With DFT-r2SCAN, we obtain for Pt5Cu2Si [Pbam] a theoretical band gap of 0.0 eV.
With r2SCAN+rVV10, we obtain for the potassium yttrium plutonium selenide K3YPu2Se6 [C2/m, No. 12] a theoretical band gap of 0.9 eV.
Calculations on the zirconium titanium antimonide Zr3Ti2Sb3 [P6_3/mcm, No. 193] with DFT-r2SCAN yield a theoretical band gap of 0.0 eV.
With DFT-HSE06, we obtain for La3ONS2 [C2/m] a theoretical band gap of 2.9 eV.